Ga$_4$BAs$_3$Sb$_2$ (11$\bar{2}$0) surface [R3m], 4.0 Å slab by HSE06 → ionisation energy 5.5 eV
MgInBr$_3$ (001) surface [Pnma], 7.6 Å slab by r2SCAN → ionisation energy 6.4 eV
CsHg$_2$GaSe$_4$, (001)-oriented film, slab thickness of about 9 Å, indexed in the ordered cell, Hg atoms nearest the surface replaced with Zn by vdW-DF → ionisation energy 5.5 eV
CdSiN$_2$ (010) surface [Pna2$_1$], 10.0 Å slab by SCAN+rVV10 → ionisation energy 5.8 eV
InGaSe3 [P21/m], sheet, 3 layers by rVV10 (remark: doubtful) → ionisation energy 5.6 eV
Rb$_2$NiBr$_5$ (100) surface [I4mm], 11.1 Å slab by HSE06 → ionisation energy 6.9 eV
silver aluminate (110) surface [I$\bar{4}$2d], 7.0 Å slab by TASK → ionisation energy 5.6 eV
TlInSe, (100)-oriented film, slab thickness of about 11 Å, indexed in the ordered cell, Tl atoms nearest the surface replaced with Cs by r2SCAN → ionisation energy 2.1 eV
CaAlSiH (11$\bar{2}$0) surface [P3m1], 8.2 Å slab by r2SCAN → ionisation energy 4.3 eV
BaMg2S3 [Immm], (010) surface, 7.7 Å film by HSEsol → ionisation energy 5.1 eV
Y2Se3 [Fddd], (001) surface, 12.1 Å film by PBEsol → ionisation energy 5.2 eV
KGaSe2 [C2/c], (001) surface, 10.7 Å film by HISS → ionisation energy 6.3 eV
CoSBr [C2/m], 2D form, 2 ML by vdW-DF3-opt2 → ionisation energy 5.7 eV
LiAlSe2 [Pna21], (010) surface, 16.5 Å film by optB88-vdW → ionisation energy 6.2 eV
PtTeCl2 [P-1], sheet, 1 layer by HSE06 → ionisation energy 7.6 eV
molybdenum dichloride dioxide [Cc], 2D form, 2 ML by r2SCAN → ionisation energy 8.4 eV